At the HSE06 hybrid DFT level, Sr4Ti4O11 in Pmm2, #25 shows a mean density of states in a window of roughly ±0.4 eV centred on E_F of 0.149 states/eV per atom, a degree of spin polarisation around E_F of 58.67 % and a largest single-site spin moment (m_max) of 0.285 μB.
At the GGA-PBEsol level, Cu on the Ni site (Cu(Ni)) in SrPtNiGa2 in Cmme, #67 (substituted fraction x = 1/6) shows a mean density of states in a window of roughly ±0.4 eV centred on E_F of 0.513 states/eV per atom.
According to MS-PBEl, a neutral Ge vacancy in GeSi3C3Sn in Pm (32-atom cell) has a mean density of states in a window of roughly ±0.4 eV centred on E_F of 0.089 states/eV per atom.
At the HISS level, Pb on the In site (Pb(In)) (next to 5 In and 6 Pd) in PdIn in C2/m, #12 (substituted fraction x = 1/15) shows a mean density of states in a window of roughly ±0.4 eV centred on E_F of 0.288 states/eV per atom.
According to v2-sregTM, Cr2Co in I4/mmm, #139 has a mean density of states in a window of roughly ±0.4 eV centred on E_F of 0.887 states/eV per atom.
According to TPSS, Sr on the Ba site (Sr(Ba)) in BaRh3Ge2 in P6/mmm, #191 (substituted fraction x = 1/6) has a mean density of states in a window of roughly ±0.4 eV centred on E_F of 0.360 states/eV per atom.
According to HSE06 hybrid DFT, Ir3S2 in R32 has a mean density of states in a window of roughly ±0.4 eV centred on E_F of 0.459 states/eV per atom.
According to TASK, RuRh7 in Fm-3m, #225 has a mean density of states in a window of roughly ±0.4 eV centred on E_F of 1.250 states/eV per atom.